LiInP (P-3m1) was studied in GGA-PBEsol (remark: doubtful), where its direction-averaged optical dielectric constant equals 10.37 and its isotropically averaged refractive index n(λ → ∞) equals 3.221.